DFT results

Q: What does HSE06 give for Sb2ScAlO6 (R3m) (remark: doubtful: it includes the strain energy of another functional's geometry)?
A: The formation energy referenced to the R3m phases of SbAlO3 and SbScO3 is 16.51 meV per atom.